DFT results

We ran r²SCAN+U+rVV10 on SnFeTl2Cl6 (P-1) and found that its average net Bader charge per Tl atom is 0.78 e, its average net Bader charge per Fe atom is 1.36 e, its average net Bader charge per Sn atom is 1.37 e and its average net Bader charge per Cl atom is -0.72 e.

When AuCuCa4 (C2/c) is calculated with r²SCAN, the colour parameter L* is 86, the CIELAB a* (+ red, − green) is -2, the yellowness (b*) is 7 and the C* (CIELAB color) is 7.

When NiW4Zr9 (P63/mmc) is calculated with r²SCAN, the ρ × λ (worst axis) is 28.5 ×10⁻¹⁶ Ω m².

When ScBeTlS3 (Cmcm) is calculated with r²SCAN, the conduction-band effective mass along a is 0.72 m0, the effective electron mass in the c direction is 1.3 m0 and the electron m* (∥ b) is 27 m0.